Computed values

Crystal & Space group & Functional & Shear modulus [GPa] & Young's modulus [GPa] & Poisson ratio & Density [g/cm³] & Hydrostatic bulk modulus [GPa] & Universal anisotropy index \\
\hline
Dy₃GaO₆ & Cmc2₁ & r²SCAN & 70.0 & 183 & 0.31 & 8.23 & 156 & 0.38 \\
Ni₅CuZn₃ & P6̄2m & r²SCAN & 56.3 & 152 & 0.35 & 8.94 & 174 & 0.79 \\
ordered Hf₀.₇₅Zr₀.₂₅O₂ & P1̄ & r²SCAN & 100 & 258 & 0.29 & 9.00 & 191 & 0.62 \\
La3Zn4Al4 & Immm & r²SCAN & 42.5 & 106 & 0.24 & 5.32 & 68.3 & 0.54 \\